1. ZrAsP (Pnma, #62): DFT (r2SCAN) unscreened intraband plasma energy 2.02 eV, unscreened plasma energy (minimum over polarisation directions) 1.31 eV, lowest plasmon excitation energy 18.91 eV, solar absorptance of an opaque sample 49 %, visible light transmittance of a 10 nm film 22 %, spectral extent of optical hyperbolicity 0.00 eV
2. LaYZn2Ge2 (P63/mmc): DFT (r2SCAN) unscreened intraband plasma energy 2.33 eV, unscreened plasma energy (minimum over polarisation directions) 1.91 eV, lowest plasmon excitation energy 14.21 eV, interband absorption edge 0.46 eV, solar absorptance of an opaque sample 50 %, visible light transmittance of a 10 nm film 26 %
3. NbV3Ga2 (C2/m, #12): DFT (r2SCAN) unscreened intraband plasma energy 2.45 eV, unscreened plasma energy (minimum over polarisation directions) 2.27 eV, lowest plasmon excitation energy 19.05 eV, solar absorptance of an opaque sample 42 %, visible light transmittance of a 10 nm film 18 %, spectral extent of optical hyperbolicity 0.00 eV
4. CaLaNi2Al4 (Amm2, #38): DFT (r2SCAN) unscreened intraband plasma energy 3.59 eV, unscreened plasma energy (minimum over polarisation directions) 3.23 eV, lowest plasmon excitation energy 13.69 eV, solar absorptance of an opaque sample 43 %, visible light transmittance of a 10 nm film 26 %, spectral extent of optical hyperbolicity 0.00 eV